According to DFT-r2SCAN, SrRhTeO6 in P312 has a μ0M of 0.092 T.
According to r2SCAN+SOC, CdZn4O5 in I-4m2 has a valence-band spin-splitting energy of 0.00 meV and a conduction-band spin splitting of 0.00 meV.
According to DFT-HSE06, Mn2MoO6 in P42/mnm has a calculated band gap in one spin channel of 3.28 eV.
At the DFT-r2SCAN level, LuCd2 in P6/mmm shows a density of electronic states at εF of 0.57 per eV per atom.
According to DFT-r2SCAN, Sc3HfZr2N6 in C2/m has a mean Sc Bader volume of 8.9 Å³, a mean Hf Bader volume of 10.8 Å³, a mean Zr Bader volume of 11.2 Å³ and a mean N Bader volume of 13.3 Å³.
According to DFT-r2SCAN, NbRhZn in Imm2 has a real permittivity ε′ at 633 nm of 3.6 and an optical dielectric constant (imaginary part, 633 nm) of 20.
According to DFT-r2SCAN, Ca2CoZnN in P4/mmm has a shortest Co–N bond length of 1.78 angstrom, a shortest Ca–N bond length of 2.51 angstrom and a shortest Ca–Zn bond length of 3.08 angstrom.
According to r2SCAN+rVV10, C9H9BrO in P21/c has a shortest H–O bond length of 0.99 angstrom, a shortest C–H bond length of 1.08 angstrom, a shortest C–C distance of 1.39 angstrom and a shortest C–Br bond length of 1.96 angstrom.
According to r2SCAN+rVV10, KTlHfTe3 in P21/m has a mean net atomic charge of K from Bader analysis of 0.79 e, a mean net atomic charge of Tl from Bader analysis of 0.45 e, a mean net atomic charge of Hf from Bader analysis of 1.86 e and a mean net atomic charge of Te from Bader analysis of -1.03 e.
At the r2SCAN+rVV10 level, WTe2 in P-6m2 shows an electron effective mass in the ab plane of 0.44 mₑ and an electron effective mass me* along the c direction of 0.99 mₑ.
According to r2SCAN+rVV10 shifted to the HSE06 gap, Y2InCl7 in Pnma has a refractive index along the a axis at 589 nm of 1.93, an index of refraction along b at a wavelength of 589 nm of 1.97 and a real part of the refractive index for E ∥ c at 589 nm of 1.95.
According to r2SCAN+rVV10, NaInPaBr6 in P-31c has a magnetization M of 0.11 μB/atom.
According to DFT-r2SCAN, CaYPd6 in P4/mmm has a principal EFG component Vzz at the Ca site of 0.09 ×10²¹ V/m², an EFG asymmetry (Ca) of 0.00, a Ca NQCC (absolute value) of 0.093 MHz, a Ca NQR frequency ν_NQR (highest line) of 0.020 MHz, a principal EFG component Vzz at the Y site of -0.18 ×10²¹ V/m² and an EFG asymmetry (Y) of 0.00.
According to r2SCAN+rVV10, C15H12BF4N3O in P-1 has a mean C Bader volume of 9.8 Å³, a mean H Bader volume of 4.9 Å³, a mean B Bader volume of 1.0 Å³, a mean O Bader volume of 17.5 Å³, a mean N Bader volume of 13.1 Å³ and a mean F Bader volume of 15.7 Å³.
At the r2SCAN+rVV10 level, cubic Rb2Hg(CN)4 shows a principal EFG component Vzz at the Rb site of -4.39 ×10²¹ V/m², an EFG asymmetry (Rb) of 0.00, a Rb NQCC (absolute value) of 14.2 MHz, a Rb NQR frequency ν_NQR (highest line) of 7.09 MHz, a principal EFG component Vzz at the Hg site of 0.00 ×10²¹ V/m² and a principal EFG component Vzz at the C site of -6.06 ×10²¹ V/m².
According to DFT-r2SCAN, SrThF6 in Fm-3m has a mean Sr Bader volume of 17.9 Å³, a mean Th Bader volume of 18.8 Å³ and a mean F Bader volume of 19.1 Å³.
According to DFT-r2SCAN, AcUN3 in Pm-3m has an electron density-of-states effective mass of 7.0 mₑ, an effective density of states in the conduction band at room temperature of 4.7e+20 per cm³, a CB1–CB2 separation of 0.26 eV, a mh of 0.76 mₑ, a density of states effective mass of holes of 1.5 mₑ and a valence-band effective DOS at room temperature of 4.8e+19 per cm³.
At the DFT-r2SCAN level, LaPtP in P-6m2 shows a colour parameter L* of 69, a CIELAB a* (+ red, − green) of 6, a b* value of -2 and a chroma C* of 6.
At the DFT-r2SCAN level, NaAgZr2F11 in P-1 shows a Weiss temperature of 0.92 K.
According to DFT-r2SCAN, ZrNbGe in P4/nmm has a density of electronic states at εF of 0.41 per eV per atom.
At the DFT-r2SCAN level, MnPd3 in Fm-3m shows a volume-specific absorption cross-section σ_abs/V of a small sphere in H₂O (400–700 nm) of 14 μm²/μm³ and a volume-specific absorption cross-section σ_abs/V of a small sphere in H₂O (700–1350 nm) of 4.3 μm²/μm³.
At the DFT-r2SCAN level, CoAsP in P21/c shows an Eg (r2SCAN, no SOC) of 0.56 eV.
At the DFT-r2SCAN level, Ca2Mg3Pd2 in C2/m shows an occupation n_4d per Pd atom of 9.7 and a mean energy of the filled palladium 4d states measured from the Fermi level of -3.07 eV.
At the r2SCAN+rVV10 shifted to the HSE06 gap level, C10H10F6N2PPd in P-1 shows a calculated optical absorption onset relative to Eg of 0.01 eV, a photon energy at which the direct absorption coefficient reaches 10 μm⁻¹ of 2.68 eV, a direct absorption coefficient at 589 nm of 0.00 per μm and a limiting efficiency of a 0.5-micrometre-thick solar cell based on the direct absorption spectrum of 8.0 %.